Simulation summary

Crystal & Space group & Case & Theory & Remark & Relaxation volume (charge -1, Fermi level at the valence band top) [Å³] & Relaxation volume (charge -1, Fermi level at the conduction band bottom) [Å³] & Slope of the formation energy with tensile biaxial strain in the (001) plane (charge -1, Fermi level at the valence band top) [meV/%] & Slope of the formation energy with tensile strain under uniaxial stress along [100] (charge -1, Fermi level at the valence band top) [meV/%] \\
\hline
anatase TiO2 & I4_1/amd, #141 & yttrium-on-titanium substitution (YTi), ground-state configuration in each charge state & DD-r2SCAN & not checked against measurements & 15.4 & 15.7 & -182 & -73 \\